Calculated properties

hydroxylated bixbyite In2O3(111), with 3.4 bridging OH per nm², reaction O-H* + Si2Cl6 → O-Si(SiCl3)Cl2* + HCl (first ligand exchange; SiCl3 = trichlorosilyl), 1.78 nm² cell by HSE06-D3(BJ)//r²SCAN+rVV10 (remark: not checked against measurements; a more strongly bound state lies off this path) -> adsorption energy prior to reaction, negative for binding -1.86 eV
aqueous equilibrium [Cu(C10H13N2O8)(H2O)]²⁻ ⇌ [Cu(C10H12N2O8)(H2O)]³⁻ + H⁺, ligand, in any protonation state: ethylenediaminetetraacetate by LC-ωPBE-D3(BJ)/SMD//B3LYP-D4 with no outer waters and a literature proton hydration energy (remark: the same calculation in ωB97M-V/SMD missed its lab check; the method's mean absolute error on like measurements is 4.1 log units) -> pKa value at 25 °C 12.4
reaction Ru(C2H5)Cp(CO)2* → RuCp(CO)2* + C2H5* on Ru(10-15) precovered with 1.8 (Cp) per nm², slab cell with a surface area of 1.69 nm² by rev-vdW-DF2 (remark: this method missed its lab check on clean surfaces' barriers; the barrier may be far too high, as the path may not begin at the reactant's lowest pose) -> activation energy from the adsorbed reactant 1.04 eV, apparent activation barrier, referenced to the gas-phase reactant -2.09 eV
amorphous Al2O3 between TiN(001) electrodes, Al atom (bonded to 5 O at 1.82 to 2.11 Å and 1 N at 2.00 Å; bonded to the added O; 2.0 Å into the amorphous Al2O3 from the electrode's outer plane) at interstitial O (1.9 Å into the amorphous Al2O3 from the electrode's outer plane) in a stack by r²SCAN (remark: one small model of the interface; the stack has a lower, rebuilt form; includes a wider rearrangement of the stack) -> net atomic charge of Al from Bader analysis of the ground state 2.59 e, on-site electron population difference, core-hole state minus ground state, in bands within ~1 eV of E$_{F}$ 0.02
monoclinic HfO$_{2}$, complex of an interstitial Cu atom and a Ba substitutional on Hf (Cu$_{i}$–Ba$_{Hf}$), charge +1, spin 1, about C1 symmetry, nucleus: Cu with 4 O at 1.90 to 1.93 Å and 2 Hf at 2.55 to 2.56 Å, part of the defect and with the most spin by HSE06 -> atomic spin population (Voronoi partitioning) 0.635 electrons, site-projected net spin of s character (PAW sphere) -0.001 electrons, integrated p spin density inside the atomic PAW sphere -0.006 electrons, d-orbital spin population in the atom's PAW sphere 0.657 electrons
HF-assisted aqueous peroxyacetic acid oxidation of Si-H in the Si(SiH$_{3}$)F$_{2}$-H model cluster of silicon, 3 additional explicit water molecules, 1 M preassociated etchant, stepwise oxidation by PBE0-D3(BJ)/SMD//B3LYP-D4 (remark: this method missed its lab check; in ωB97M-V/SMD it lies below a neighboring minimum, so is no barrier from that side) -> G$_{rel}$ of the 1st TS (Si–O formation with 3-fold H transfer, 25 °C, separated reactants as reference) 32.2 kJ mol⁻¹
Si-N bond-breaking reaction in wet etching of silicon nitride by aqueous F⁻ (cluster model SiF$_{3}$-NHSi(NH$_{2}$)$_{3}$), 3 extra explicit H2O, [etchant] = 1 M, associative pathway by LC-ωPBE-D3(BJ)/SMD//B3LYP-D4 (remark: this method missed its lab check) -> relative Gibbs energy of the pre-reactive complex (25 °C, separated reactants as zero) 26.4 kJ mol⁻¹, G$_{rel}$ of the 1st TS (forming Si–F bond, 25 °C, zero at separated reactants) 46.6 kJ mol⁻¹, relative Gibbs energy of intermediate 1 (adduct, 25 °C, separated reactants = 0) -16.4 kJ mol⁻¹, Gibbs free energy of TS2 (Si–O bond formation) relative to the separated reactants at 25 °C 22.7 kJ mol⁻¹, relative Gibbs energy of the adduct INT2 (25 °C, separated reactants as zero) 15.2 kJ mol⁻¹, G(TS3, H transfer) − G(isolated reactants) at 25 °C 15.3 kJ mol⁻¹
wurtzite GaN (space group P63mc), Pt on Ga's site, charge +2, spin 1/2, about Cs symmetry, nucleus: Ga with 4 N at 1.92 to 2.01 Å, 3.28 Å from the atom with the most spin, mean of 2 alike by HSE06 (remark: the isotropic part lacks core polarization) -> smallest-magnitude principal value of the ⁶⁹Ga hyperfine tensor 11.2 MHz, intermediate-magnitude principal value of the ⁶⁹Ga hyperfine tensor 12.3 MHz, largest-magnitude principal value of the ⁶⁹Ga hyperfine tensor 19.8 MHz
Si$_{3}$H$_{8}$* dissociation to SiH$_{3}$SiH$_{2}$* and SiH$_{3}$* on the Si-terminated CoSi$_{2}$(111) surface at a precoverage of 9.0 Cl nm⁻², slab cell with a surface area of 1.12 nm² by rev-vdW-DF2 (remark: this method missed its lab check on clean surfaces' barriers; the surface itself rearranges; may include a further rebuilding of the surface; only an estimate, as no saddle converged) -> activation energy from the adsorbed reactant 2.72 eV, apparent activation barrier, referenced to the gas-phase reactant 2.35 eV
a-InGaZnO$_{4}$ (cooling rate 270 K/ps), In atom (neighbours O at 2.06, 2.06 and 2.11 Å; H at 2.32 Å; nearest metal Ga at 2.72 Å; 2.11 Å from the defect) with the most spin in its sphere at an O vacancy holding one H (charge 0; as H on metal; the missing O was bonded to 2 In and 1 Ga; nearest metals In at 2.0 Å, In at 2.1 Å, Ga at 2.2 Å, Ga at 3.4 Å and In at 3.5 Å) by LAK on r²SCAN geometries (remark: a learned potential made the glass; the structure isn't a minimum in HSE06; this form is never the stable one in HSE06) -> spin-up minus spin-down s-electron count in the atomic PAW sphere 0.102 electrons, p component of the local spin magnetization in the PAW sphere 0.092 electrons, d-orbital spin population in the atom's PAW sphere 0.003 electrons
N(CH$_{3}$)$_{2}$ adsorbed on the Al-terminated Al$_{3}$Ta(110) surface precovered with 17.2 Al atoms/nm², slab cell with a surface area of 1.4 nm² by r²SCAN+rVV10//rev-vdW-DF2 (remark: the same calculation in rev-vdW-DF2 missed its lab check on clean surfaces) -> formation energy relative to CH$_{4}$(g), NH$_{3}$(g) and H$_{2}$(g) 0.76 eV, weakening of adsorption relative to the clean surface (positive if weaker) -0.07 eV
S at the (114)[1$\bar{1}$0] Σ9 STGB of fcc Rh, on Rh sites, solute coverage 3.26 atoms/nm² by r²SCAN (remark: the solute changed the boundary's structure) -> minimum S–Rh separation 2.33 Å, smallest distance between two S atoms 2.69 Å, Bader partial charge on the S solute -0.29 e, segregation-induced normal expansion of the grain boundary, relative to the undecorated boundary 0.04 Å
Si–O bond cleavage in SiF$_{3}$-OSi(OH)$_{3}$ (a cluster model of SiO$_{2}$) by OH⁻ in aqueous solution, 4 extra explicit H2O, [etchant] = 1 M, associative pathway by ωB97M-V/SMD//B3LYP-D4 (remark: this method missed its lab check) -> G(TS4) − G(separated reactants), Si-O breaks, 2 H transfers, 25 °C -25.0 kJ mol⁻¹, ΔG of the product complex vs. separated reactants (25 °C) -79.7 kJ mol⁻¹
ZrHfO$_{4}$ (space group Pc), La substitutional on Zr (La$_{Zr}$), net spin moment: 1 μB for charge 0, 0 μB for charge -1 by DD-r²SCAN (remark: the same atoms are lower as another defect; such values missed their lab check) -> vertical emission energy for radiative capture of an electron by the defect in charge state 0 3.61 eV
Cu (space group Fm-3m), cleavage through a sheet of S on Cu sites in the (111) plane, 18.09 S per nm² or 1 per primitive cell of the plane, neutral cell, cut between atomic planes 2.06 Å apart by PBEsol on rescaled r²SCAN geometries (remark: not checked against measurements) -> change in unrelaxed cleavage energy per S atom with respect to the pristine crystal -0.66 eV, ideal cleavage strength (rigid separation, estimated at the opening where the r2SCAN stress peaks) 11.6 GPa, relative change in maximum cleavage stress with respect to the pristine crystal, estimated at the separation where the r²SCAN traction peaks -51.0 %
amorphous Ga-Zn oxide (Ga:Zn = 5:1), O atom (bonded to 2 Ga and 1 Zn; 3.63 Å from the defect) at an O vacancy holding one H (charge +1; as H on metal; the missing O was bonded to 2 Ga and 1 Zn; nearest metals Ga at 1.7 Å, Zn at 2.0 Å, Ga at 2.5 Å, Ga at 2.8 Å and Ga at 3.2 Å) by HSE06 on r²SCAN geometries (remark: such values missed their lab check; a learned potential made the glass) -> electric quadrupole coupling constant C_Q of the O-17 nucleus -4.48 MHz
aqueous hydrolysis of the B-N bond in the boron nitride cluster model B(OH)$_{2}$-NHBH$_{2}$, 3 additional explicit water molecules, pure water, associative mechanism by ωB97M-V/SMD//B3LYP-D4 (remark: this method missed its lab check; the change with temperature is unreliable; a lower path may exist) -> base-10 logarithm of the per-bond Eyring rate (s⁻¹) in neat water at 80 °C -3.4, base-10 logarithm of the per-bond Eyring rate (s⁻¹) in neat water at 160 °C -1.8
α-cristobalite SiO$_{2}$(101) surface with 4.9 single silanol groups per nm², Si atom (in C6H18ClInSbSi2; bonded to 3 C and Sb; one of 2 alike) of the adsorbed product of the step O-InCl2* + Sb(SiMe3)3 → O-InCl(Sb(SiMe3)2)* + SiMe3Cl (earlier: InCl3 monomer binds at O-H and loses Cl as HCl), surface coverage 0.61 nm⁻² by r²SCAN on r²SCAN+rVV10 geometries (remark: the product may have lower forms; less sure, as electrons probably drifted into a level that the hole pulls down) -> QTAIM charge of Si in the presence of the core hole, including the hole's charge 1.22 e, ΔN$_{Bader}$ of the adsorbate (core-hole state minus ground state, overestimates charge transfer) 0.09
cubic AlMo$_{3}$ (space group Pm$\bar{3}$n), Sc substitutional on Mo (Sc$_{Mo}$) by PBEsol on r²SCAN geometries (remark: not checked against measurements) -> dissolution energy of Sc with elemental bulk Sc and Mo as reference states 0.49 eV
MgO (space group Fm-3m), Al on Mg's site next to Ti on Mg's site, charge 0, spin 3/2, about C2v symmetry, nucleus: O with 5 Mg at 2.00 to 2.10 Å and 1 Ti at 2.23 Å, 2.23 Å from the atom with the most spin, mean of 2 alike, the higher in isotropic coupling's size of 2 such by HSE06 -> ¹⁷O Fermi contact term -3.53 MHz, ¹⁷O anisotropic hfi parameter (A∥ − a)/2 1.25 MHz, electric quadrupole interaction constant eQV_zz/h of O-17 -0.10 MHz, atomic spin population (Voronoi partitioning) 0.070 electrons, site-projected net spin of s character (PAW sphere) 0.001 electrons, integrated p spin density inside the atomic PAW sphere 0.015 electrons
diffusion of the pair of substitutional Si and a vacancy on Al sites along the Σ5 (310)[001] symmetric tilt grain boundary in θ-CuAl2 by RPBE (remark: not checked against measurements) -> E$_{m}$ along [001] 1.20 eV, E$_{m}$ along [1$\bar{3}$0] 1.49 eV, migration barrier along the easiest direction, referenced to bulk 0.49 eV, migration barrier in the easiest direction minus the bulk's, plus the segregation energy -0.47 eV
cubic Al$_{2}$Pt (space group Fm$\bar{3}$m), vacancy-assisted Sn migration, Al-substitutional, in a pair with V_Al, rich limits at Δμ$_{i}$ = 0 or zero vacancy formation energy, whichever is reached first, without other compounds by r²SCAN (remark: this method missed its lab check; diffusion in real samples may be far faster) -> E$_{a}$ for diffusion, equilibrium c$_{v}$, Pt-rich 1.90 eV, E$_{a}$ for diffusion, equilibrium c$_{v}$, Al-rich 3.35 eV
2H-MoS2 (space group P63/mmc), W on Mo's site next to a vacancy of S, 2H polytype, at the measured lattice, charge 0, atom: W with 5 S at 2.36 to 2.39 Å, part of the defect by HSE06 ΔSCF on r²SCAN geometries (remark: such values missed their lab check, which had only other elements) -> W 4f binding energy minus that of tungsten substituting for molybdenum in charge state 0 -0.08 eV
alpha-Al$_{2}$O$_{3}$ (space group R$\bar{3}$c), complex of a La substitutional on Al and a La substitutional on Al (La$_{Al}$–La$_{Al}$), charge +1, spin 1/2, about C1 symmetry, nucleus: Al with 6 O at 1.85 to 1.99 Å, 1.87 Å from the atom with the most spin by r²SCAN on HSE06 geometries (remark: the isotropic part lacks core polarization) -> ²⁷Al isotropic hyperfine coupling constant -10.1 MHz, axial part b of the aluminum-27 hyperfine interaction (A∥ = A$_{iso}$ + 2b) 0.58 MHz
monoclinic (P21/c) HfO2 with Gd on 6.25% of the cation sites and compensating vacancies on 1.56% of the O sites, clamped to the polar phase's (111) plane at +3% biaxial strain, in its own lowest orientation, one quasi-random Hf30Gd2O63 cell by PBEsol (remark: not checked against measurements) -> energy relative to the polar orthorhombic Pca2_1 film -44.4 meV per formula unit
hexagonal La2O3 (space group P-3m1), interstitial O next to interstitial O, charge -1, spin 1/2, about C1 symmetry, nucleus: O with 4 La at 2.34 to 2.42 Å and 1 O at 2.49 Å, 2.49 Å from the atom with the most spin by HSE06 (remark: this charge is never the stable one) -> integrated p spin density inside the atomic PAW sphere 0.085 electrons
MoO$_{2}$F$_{2}$ on Zn/Mo(110) at an Zn precoverage of 14.3 atoms/nm², slab cell with a surface area of 1.12 nm² by rev-vdW-DF2 -> minimum bond length from adsorbed-species molybdenum to surface zinc 2.71 Å, minimum bond length from adsorbed-species fluorine to surface zinc 2.06 Å, minimum bond length from adsorbed-species oxygen to surface zinc 2.02 Å, d$_{max}$(Mo-F) within the adsorbate 2.06 Å, d$_{max}$(Mo-O) within the adsorbate 1.77 Å
ZnO, interstitial N atom (N$_{i}$), charge 0, spin 1/2, about Cs symmetry, nucleus: O with 4 Zn at 1.95 to 1.99 Å, 3.75 Å from the atom with the most spin, mean of 2 alike by r²SCAN on HSE06 geometries -> electric quadrupole interaction constant eQV_zz/h of O-17 1.26 MHz, atomic spin population (Voronoi partitioning) 0.006 electrons
near-interfacial V_O defect with one H atom added, a-La$_{2}$O$_{3}$ on a-SiO$_{2}$, 0.3 Å from interface 1 on the amorphous SiO$_{2}$ side by r²SCAN (remark: one site in one model; not checked against measurements) -> H dissociation energy to interstitial H 3.5 Å into a-SiO$_{2}$, E$_{F}$ at mid-gap of a-La$_{2}$O$_{3}$ 1.45 eV
beta-Si3N4 (space group P63/m), Nb on Si's site, charge 0, spin 1/2, about Cs symmetry, nucleus: Si with 4 N at 1.73 to 1.75 Å, 4.58 Å from the atom with the most spin by PBEsol on HSE06 geometries (remark: the isotropic part lacks core polarization) -> isotropic hyperfine constant a(²⁹Si) -17.5 MHz, ²⁹Si dipolar hyperfine coupling T (A∥ = a$_{iso}$ + 2T) -1.08 MHz
cubic CoSi (space group P2$_{1}$3), free-standing (111) slab, 0.76 nm thick,, 12 atomic layers, inequivalent faces, top face Co-terminated and cut 0.71 Å above the next Si layer, with an ordered F overlayer of 3 atoms/nm² on the top face by r²SCAN (remark: magnetic here, unlike the bulk, perhaps spuriously) -> relaxed interlayer spacing d_1,2 (layers numbered from the top) 0.370 Å, relaxed interlayer spacing d_2,3 (layers numbered from the top) 0.818 Å, relaxed interlayer spacing d_3,4 (layers numbered from the top) 0.921 Å
a-InGaZnO (In:Ga:Zn = 1:1:4), Zn atom (bonded to 4 O at 1.97 to 2.09 Å), sample 6, generated by quenching, no defect introduced by HSE06 on r²SCAN geometries (remark: such values missed their lab check; a learned potential made the glass) -> electric quadrupole interaction constant C_Q(⁶⁷Zn) 15.2 MHz